{"compound": "Fe₂RhPd", "space_group": "P4/mmm", "system": "palladium-site gold (Au_Pd), 1 in every 8 substituted", "method": "DFT-PBEsol", "mean density of states in a window of roughly ±0.4 eV centred on E_F [states/eV per atom]": 0.883, "net spin magnetic moment per cell [μB]": 0.000, "maximum local spin moment [μB]": 2.874}
{"compound": "ordered CoAs₀.₂₅Sb₀.₇₅", "space_group": "Pmm2", "system": "arsenic-site bismuth (Bi_As), 1 in every 4 substituted", "method": "r2SCAN+SOC", "mean density of states in a window of roughly ±0.4 eV centred on E_F [states/eV per atom]": 0.675}
{"compound": "Sr2Al7Si", "space_group": "P-4m2", "system": "neutral Sr interstitial, 40-atom cell", "method": "DFT-PBEsol", "mean density of states in a window of roughly ±0.4 eV centred on E_F [states/eV per atom]": 0.364}
{"compound": "PdAu₉Ag₂", "space_group": "P4/mmm", "system": "gold-site platinum (Pt_Au) (site 3 of 4), 1 in every 36 substituted", "method": "r2SCAN+SOC", "mean density of states in a window of roughly ±0.4 eV centred on E_F [states/eV per atom]": 0.293}
{"compound": "MgRhPdGa", "space_group": "F4̄3m", "system": "neutral vacant palladium site (Va_Pd), 32-atom supercell", "method": "HISS", "mean density of states in a window of roughly ±0.4 eV centred on E_F [states/eV per atom]": 0.273}
{"compound": "Na₂TiNi₂S₄", "space_group": "P1̄", "system": "nickel-site platinum (Pt_Ni), 1 in every 6 substituted", "method": "DFT-r2SCAN", "mean density of states in a window of roughly ±0.4 eV centred on E_F [states/eV per atom]": 0.496}
{"compound": "TaNbWAl₉", "space_group": "Fmm2", "method": "DFT-HSE06", "mean density of states in a window of roughly ±0.4 eV centred on E_F [states/eV per atom]": 0.248}
{"compound": "CsCl-type NiAl", "system": "aluminum-site zinc (Zn_Al), 6.25% Zn substitution", "method": "WC", "mean density of states in a window of roughly ±0.4 eV centred on E_F [states/eV per atom]": 0.453}
{"compound": "MgRh2Ga4", "space_group": "P42/mnm", "system": "neutral Rh vacancy, 28-atom cell", "method": "MVS", "mean density of states in a window of roughly ±0.4 eV centred on E_F [states/eV per atom]": 0.353}
{"compound": "Hf₅NbC₃", "space_group": "P31m", "method": "DFT-PBEsol", "mean density of states in a window of roughly ±0.4 eV centred on E_F [states/eV per atom]": 0.741, "G_VRH [GPa]": 52.51, "polycrystalline Young's modulus (Hill) [GPa]": 141.1, "max. Γ phonon freq. (computed cell) [cm⁻¹]": 622.6, "excess enthalpy over a mechanical mixture of P3̄m1 Nb₂C and P3̄m1 Hf₂C [meV per atom]": 11.45, "ν_VRH": 0.343}
{"compound": "TaMoN", "space_group": "P4/nmm", "system": "molybdenum-site indium (In_Mo), 1 in every 8 substituted", "method": "rev-vdW-DF2", "mean density of states in a window of roughly ±0.4 eV centred on E_F [states/eV per atom]": 0.343}
{"compound": "Zr₃Pd₂Zn₇", "space_group": "C2/m", "system": "zirconium-site tungsten (W_Zr) (15-fold site), 1 in every 9 substituted", "method": "vdW-DF2", "mean density of states in a window of roughly ±0.4 eV centred on E_F [states/eV per atom]": 0.752}
{"compound": "SrCu₂O₃", "space_group": "Cmmm", "method": "MS-PBEl", "mean density of states in a window of roughly ±0.4 eV centred on E_F [states/eV per atom]": 0.304}
{"compound": "LuAgSn", "space_group": "P-62m", "method": "MS-B86bl", "mean density of states in a window of roughly ±0.4 eV centred on E_F [states/eV per atom]": 0.185}
{"compound": "Nb₄VC₂N₃", "space_group": "Amm2", "system": "neutral vacant niobium site (Va_Nb) (site 2 of 4), 50-atom supercell", "method": "DFT-PBEsol", "mean density of states in a window of roughly ±0.4 eV centred on E_F [states/eV per atom]": 0.516}
{"compound": "AuBi2As", "space_group": "R3m", "system": "Sn substituting for Bi (site 1 of 2), 12.5% Sn", "method": "DFT-HSE06", "mean density of states in a window of roughly ±0.4 eV centred on E_F [states/eV per atom]": 0.392}